zinc-blende-type AlN alloyed with In and Y at cation fractions of 12.5% and 12.5%, respectively (0 GPa, Al36In6Y6N48 quasirandom supercell, single configuration) was studied in DFT-LDA (remark: not checked against measurements), where its energy relative to the wurtzite phase equals 52.9 meV per formula unit.
Within DFT (r2SCAN), Os_{i} in IrO2 (iridium oxide) (P4_2/mnm) (remark: not checked against measurements; it pushes an atom of Ir off its site) is found to have a dissolution energy of Os, referenced to bulk Os of 5.60 eV.
decomposition of adsorbed CH3C(C)CH to adsorbed CH3CC and adsorbed CH on Al/Ru-terminated RuAl(110) was studied in r2SCAN+rVV10//rev-vdW-DF2 (remark: the same calculation in rev-vdW-DF2 missed its lab check; the slab's lower magnetic state isn't used), where its forward activation barrier from the adsorbed reactant equals 0.74 eV.
An O atom (bonded to 3 Ga and 1 Zn; to 2 Ga and 1 Zn without the defect; 2.62 Å from the defect) at interstitial H (charge -1; as H on metal; nearest metals Ga at 1.6 Å, Zn at 2.2 Å, Ga at 2.5 Å, Zn at 2.9 Å and Zn at 3.0 Å) in non-crystalline Ga-Zn oxide of metal composition Ga:Zn = 1:1 was studied in DFT (r2SCAN) (remark: such values missed their lab check; a learned potential made the glass; usually not the lowest form at this charge), where its electric quadrupole coupling constant C_Q of the O-17 nucleus equals 2.66 MHz and its asymmetry parameter η of the electric field gradient tensor equals 0.61.
Within PBEsol ΔSCF on r2SCAN+rVV10 geometries, a surface C atom (bonded to 3 Si, and to Hf of the adsorbate; level with the adsorbate-free surface's top heavy atom) beside intact adsorbed HfCl4 on bare 4H-SiC(11-20) (coverage 0.93 per nm²) (remark: its lab check passed, but had no case like this) is found to have a C 1s BE (vs. E_vac of the adsorbate-free surface, one-point calibration to experiment) of 288.43 eV and an EB(C 1s) − EB(substrate C 1s) of 0.33 eV.
Within DFT (PBEsol), the band of the symmetric C-H stretch of CH3 bonded to Si (3 modes per cell) at the reacting site after the step O-H* + SiMe3(NMe2) → O-SiMe3* + HNMe2 on AlN(10-10) with OH and H coadsorbed one per site on all first-layer Al and N atoms respectively (0.9 nm² surface cell) (remark: the product may have lower forms) is found to have an intensity-weighted ⟨ν̃_harm⟩ of 2941 cm⁻¹.
C_Si near the 4H-SiC(11-20)/SiO2 interface (0.6 Å into the amorphous SiO2 from interface 2, at a site bonded to 1 C + 3 O, Fermi level at the VBM of 4H-SiC, against graphite and Si) was studied in HISS (remark: one site in one model; involves a charge that breaks a bond of the interface's own; its depth differs with its charge; not checked against measurements), where its E_f (q = -2) equals 11.87 eV.
An O atom (bonded to 2 In and 2 Zn; 3.60 Å from the defect) at interstitial H (charge +1; as a hydroxyl; nearest metals Zn at 2.3 Å, Zn at 2.4 Å, In at 2.5 Å, Zn at 2.5 Å and Zn at 2.6 Å) in amorphous In-Zn oxide (In:Zn = 1:2) was studied in DFT (r2SCAN) (remark: such values missed their lab check; a learned potential made the glass), where its electric quadrupole coupling constant C_Q of the O-17 nucleus equals 2.50 MHz and its asymmetry parameter η of the electric field gradient tensor equals 0.85.
An O atom (neighbours Ga at 1.93 Å (which has 4 O), Zn at 1.95 Å (4 O), Zn at 2.00 Å (4 O), Zn at 2.11 Å (5 O); 1.43 Å from the defect) at an O vacancy (charge +2; the missing O was bonded to 1 Ga and 3 Zn; nearest metals Ga at 1.8 Å, Zn at 2.2 Å, Zn at 2.3 Å, Zn at 2.3 Å and Zn at 3.1 Å) in non-crystalline Ga-Zn oxide of metal composition Ga:Zn = 1:2 (smeared by 1 eV, energy axis anchored to the peak position measured for ZnO) was studied in r2SCAN with half a core hole (remark: not checked against measurements; a learned potential made the glass), where its absolute height of the 1st of 3 peaks in the oxygen K-edge absorption spectrum equals 1.26 Mb, its O K-edge absorption cross section at the 2nd of 3 peaks equals 1.18 Mb and its maximum cross-section of the 3rd of 3 peaks in the O K-edge absorption spectrum equals 0.58 Mb.
Cr_{Hf} in HfZrO4 (hafnium zirconium oxide) (Pc) (polar orthorhombic phase, Hf and Zr in alternate (001) planes, charge +1, spin 1/2, about C1 symmetry, nucleus: Hf with 7 O at 2.09 to 2.26 Å, 3.55 Å from the atom with the most spin) was studied in PBEsol on HSE06 geometries (remark: hardly checked against measurements for such a metal; may be spin-contaminated; the isotropic part lacks core polarization), where its A_iso(¹⁷⁷Hf) equals 3.60 MHz and its ¹⁷⁷Hf dipolar HFC A_dip (A∥ = A_iso + 2A_dip) equals 0.62 MHz.
initially bare rutile TiO2(110), after adsorbing 7.8 HBr per nm² (1.15 nm² cell) was studied in HSE06//r2SCAN+rVV10 (remark: a rebuilt layer, which a real surface needn't reach; sensitive to the slab's thickness), where its E_VBM − E_vac for the upper half of the slab equals -7.92 eV and its E_LUMO − E_vac for the upper half of the slab equals -6.15 eV.
Within transition-state theory on HSE06-D3(BJ)//r2SCAN+rVV10 with a ωB97M-V cluster correction, the etch step (*Si)SiF3 + Cl(g) → *Si• + SiClF3(g) (Cl• breaking the last Si-Si back bond; once the site has reacted with 2 F2) on F-terminated Si(111) with one F per top-layer Si atom (1.15 nm² supercell) (remark: r2SCAN+rVV10 missed its lab check on barriers; an adsorbed atom starts beneath the surface; its electronic state is in doubt; semilocal DFT tends to lower or remove radicals' barriers) is found to have a log10 k (k in s⁻¹) at 25 °C, starting from the adsorbed state of 5.8.
Dissolved Al in NiSi2 (Fm-3m) (rich limits set by the pure elements or spontaneous vacancies, ignoring other compounds) was studied in PBEsol on r2SCAN geometries (remark: the same calculation in r2SCAN missed its lab check; this route is in doubt), where its equilibrium activation energy Q for diffusion via Si vacancies in the Ni-rich limit, measured from its lowest-energy site equals 1.38 eV and its activation energy for Si-vacancy-mediated diffusion at equilibrium under Si-rich conditions, referenced to the most stable site equals 2.06 eV.
Within DFT (PBEsol), CaO in the rock-salt structure with Be occupying 4 of the 16 Ca sites in the cell (SG P1, 1 SQS cell, unstressed) (remark: not checked against measurements) is found to have a computed VBM–CBM gap of 4.07 eV.
polar orthorhombic (Pca21) ZrO2 with La on 3.12% of the cation sites and V on 3.12% of the cation sites (stress-free, one quasi-random Zr30LaVO64 cell) was studied in DFT-LDA, where its average clamped static dielectric constant equals 28.7, its static dielectric constant for E ∥ a (long axis), clamped cell equals 25.1, its strain-clamped static dielectric constant εbb equals 30.3 and its static dielectric tensor component ε33 at fixed strain, with 3 along the polar axis c equals 30.6.
Within RPBE, ZnS (zinc sulfide) (F-43m) ([110] tensile deformation with full transverse and shear relaxation) (remark: the same calculation in r2SCAN missed its lab check) is found to have an ideal tensile strength (first maximum of the true stress) of 9.74 GPa.